Calculated properties

Within PBE, orthorhombic Au5PdSn2 in Pmm2 is found to have a volume of 19.1 Å³ per atom. MnFeNi2 in Imm2 (+0.5% biaxial strain in the (100) plane) was studied in PBEsol, where its volume equals 10.7 Å³ per atom. CsK2 in P63/mmc was studied in MACE-MPA-0 (machine-learned potential), where its volume equals 86.8 Å³ per atom. Within PBE+D3(BJ), hexagonal InGaSe2 in P-6m2 is found to have a volume of 26.9 Å³ per atom. Within PET-OMAD-S (machine-learned potential), hexagonal NaLiS2 in P6_3/mmc ((0001) in-plane biaxial strain of -3%) is found to have a volume of 18.2 Å³ per atom. rhombohedral GeSi4C5 in R3m ((0001) in-plane biaxial strain of +3%) was studied in GFN1-xTB (tight binding), where its volume equals 12.1 Å³ per atom. Within PBE, ErMn2As2 in Cmcm is found to have a volume of 20.4 Å³ per atom. Within PBE, Al2NP in R3m is found to have a volume of 15.3 Å³ per atom.